With PBE, we obtain for the (112̄0) face of ordered Sn₀.₅Si₀.₅C (No. 160) (5.0 Å thick layer) an IP of 4.79 eV.